Computed values

reaction Rh(C2H4)2(Cp)* → Rh(C2H4)(Cp)* + C2H4* on Rh(211) precovered with 11.2 H per nm², 1.78 nm² of surface per periodic cell
functional: rev-vdW-DF2
remark: this method missed its lab check on clean surfaces' barriers; further bonds break past the saddle
apparent activation barrier, referenced to the gas-phase reactant: -2.26 eV

the reaction HCOOH* → HCO* + OH* on Mo(110) precovered with 2.3 (EtCp) per nm², 1.75 nm² cell
functional: optB88-vdW//rev-vdW-DF2
remark: the same calculation in rev-vdW-DF2 missed its lab check on clean surfaces' barriers; any barrier to entering the layer is left out
apparent activation barrier, referenced to the gas-phase reactant: -1.14 eV

the reaction SiH3N(CH3)2* → N(CH3)2* + SiH3* on Si-terminated tetragonal MoSi2(112) precovered with 14.5 F per nm², 1.24 nm² cell
functional: rev-vdW-DF2
remark: this method missed its lab check on clean surfaces' barriers; the layer has a lower arrangement that the search missed; the barrier may be too high, as the path starts above the reactants' lowest state; the surface itself rearranges; the layer rearranges into a higher form than its reference, and a lower one may exist; may include a further rebuilding of the surface
apparent activation barrier, referenced to the gas-phase reactant: 2.04 eV
difference in gas-referenced transition-state energy between the covered and clean surfaces (covered − clean): 2.88 eV

the reaction HCHO* → HCO* + H* on Ru(0001) precovered with 2.9 PF3 per nm², 1.02 nm² cell
functional: optB88-vdW//rev-vdW-DF2
remark: the same calculation in rev-vdW-DF2 missed its lab check on clean surfaces' barriers; any barrier to entering the layer is left out
apparent activation barrier, referenced to the gas-phase reactant: -1.15 eV

IrF6* dissociation to IrF5* and F* on the Al/Ir-terminated IrAl(110) surface at a preadsorbed CH3CH(CH2)CH3 coverage of 2.9 nm⁻², 1.02 nm² of surface per periodic cell
functional: optB88-vdW//rev-vdW-DF2
remark: the same calculation in rev-vdW-DF2 missed its lab check on clean surfaces' barriers; any barrier to entering the layer is left out
apparent activation barrier, referenced to the gas-phase reactant: -5.57 eV

reaction Ir(Me-amd)(CO)2* → Ir(CH3NC(CH3)NCH2)(CO)2* + H* on Ir(111) precovered with 5.0 C2H5 per nm², 1.61 nm² cell, Me-amd: N,N'-dimethylacetamidinate
functional: RPBE//rev-vdW-DF2
apparent activation barrier, referenced to the gas-phase reactant: 3.00 eV
difference in gas-referenced transition-state energy between the covered and clean surfaces (covered − clean): 3.18 eV

reaction AlI3* → AlI2* + I* on Al-terminated θ-CuAl2(001) precovered with 2.2 Me-amd per nm², 1.83 nm² cell, Me-amd: N,N'-dimethylacetamidinate
functional: RPBE//rev-vdW-DF2
remark: the layer has a lower arrangement that the search missed; the layer rearranges into a higher form than its reference, and a lower one may exist
apparent activation barrier, referenced to the gas-phase reactant: -0.02 eV

Si3H8* dissociation to SiH3SiHSiH3* and H* on the Ni/Si-terminated NiSi(111) surface at a preadsorbed CO coverage of 8.6 nm⁻², 1.16 nm² of surface per periodic cell
functional: optB88-vdW//rev-vdW-DF2
remark: the same calculation in rev-vdW-DF2 missed its lab check on clean surfaces' barriers; the barrier may be too high, as the path starts above the reactants' lowest state; the surface itself rearranges; the layer rearranges into a higher form than its reference, and a lower one may exist
apparent activation barrier, referenced to the gas-phase reactant: 1.22 eV

decomposition of Co(CO)3(NO)* to Co(CO)3* + NO* on the (100) face of CoSi terminated by both cobalt and silicon and carrying 20.5 Co adatoms per square nanometer, 1.17 nm² of surface per periodic cell
functional: r²SCAN+rVV10//rev-vdW-DF2
remark: the same calculation in rev-vdW-DF2 missed its lab check on clean surfaces' barriers; the energy of spin polarization is rev-vdW-DF2's; the slab's lower magnetic state isn't used
apparent activation barrier, referenced to the gas-phase reactant: -4.57 eV

bond scission in SiH3CH3* to give CH3* and SiH3* on Si-terminated CoSi2(111) with a pre-existing Co adlayer of 5.4 atoms per nm², 1.12 nm² of surface per periodic cell
functional: optB88-vdW//rev-vdW-DF2
remark: the same calculation in rev-vdW-DF2 missed its lab check on clean surfaces' barriers; only an estimate, as no saddle converged
apparent activation barrier, referenced to the gas-phase reactant: -0.94 eV

Ti(CH3)Cl3* → Ti(CH2)Cl3* + H* on the Si-terminated C54 TiSi2(111) surface with 17.6 H/nm² preadsorbed, 1.36 nm² of surface per periodic cell
functional: r²SCAN+rVV10//rev-vdW-DF2
remark: the same calculation in rev-vdW-DF2 missed its lab check on clean surfaces' barriers; the layer has a lower arrangement that the search missed; the surface itself rearranges; the layer rearranges into a higher form than its reference, and a lower one may exist; the search may have missed a lower arrangement of the layer; may include a further rebuilding of the surface
apparent activation barrier, referenced to the gas-phase reactant: 0.73 eV

the reaction Ni(CH2CHCH2)(Cp)* → Ni(CH2CHCH)(Cp)* + H* on Ni-terminated δ-Ni2Si(100) (axes b < a < c) precovered with 1.9 CH2CHCH2 per nm², 1.05 nm² cell
functional: r²SCAN+rVV10//rev-vdW-DF2
remark: the same calculation in rev-vdW-DF2 missed its lab check on clean surfaces' barriers; the layer rearranges into a higher form than its reference, and a lower one may exist
apparent activation barrier, referenced to the gas-phase reactant: -1.54 eV

reaction Al(N(CH3)2)3* → Al(N(CH3)2)2* + N(CH3)2* on Al-terminated RuAl(100) precovered with 1.9 (EtCp) per nm², 1.61 nm² of surface per periodic cell
functional: RPBE//rev-vdW-DF2
remark: the layer has a lower arrangement that the search missed; the layer rearranges into a higher form than its reference, and a lower one may exist; the search may have missed a lower arrangement of the layer
apparent activation barrier, referenced to the gas-phase reactant: 1.53 eV
difference in gas-referenced transition-state energy between the covered and clean surfaces (covered − clean): 2.04 eV

Si2Cl6* → SiCl2SiCl3* + Cl* step on Si-terminated NbSi2(10-12) at a N(CH3)2 precoverage of 3.3 nm⁻², 1.53 nm² of surface per periodic cell
functional: RPBE//rev-vdW-DF2
remark: the layer rearranges into a higher form than its reference, and a lower one may exist; the search may have missed a lower arrangement of the layer; getting through the layer probably has a higher barrier
apparent activation barrier, referenced to the gas-phase reactant: 1.74 eV

reaction Si2H6* → 2 SiH3* on Si-terminated PtSi(011) (axes b < a < c) precovered with 17.7 Pt per nm², 1.58 nm² of surface per periodic cell
functional: optB88-vdW//rev-vdW-DF2
remark: the same calculation in rev-vdW-DF2 missed its lab check on clean surfaces' barriers; only an estimate, as no saddle converged; a reactant or product has no intact minimum
apparent activation barrier, referenced to the gas-phase reactant: -0.26 eV

the reaction Rh(CH2CHCH2)(CO)2* → Rh(CH2CCH2)(CO)2* + H* on Si-terminated MnP-type RhSi(011) (axes b < a < c) precovered with 7.6 I per nm², 1.58 nm² cell
functional: rev-vdW-DF2
remark: this method missed its lab check on clean surfaces' barriers
apparent activation barrier, referenced to the gas-phase reactant: 2.42 eV